Calculated properties

Cu guest atoms at the symmetric (112̄2)[11̄00] tilt boundary of hcp Ru, substituting for Ru, 4.23 solute atoms per nm² | r2SCAN + Landauer transport (remark: this method missed its lab check on pure metals' clean boundaries; may not be converged) | specific resistance added to the clean boundary's 0.195 fΩ m² | specific resistance 0.587 fΩ m² | mean electron reflection probability 49.6 % | Landauer conductance per area 0.8449 ×10¹⁵ S/m²
Ni impurity at the bcc Mo Σ9 (114)[11̄0] symmetric tilt GB, substituting for Mo, 2.37 solute atoms per nm² | r2SCAN + Landauer transport (remark: this method missed its lab check on pure metals' clean boundaries) | specific resistance added to the clean boundary's -0.009 fΩ m² | specific resistance 0.882 fΩ m² | mean electron reflection probability 52.0 % | Landauer conductance per area 0.5898 ×10¹⁵ S/m²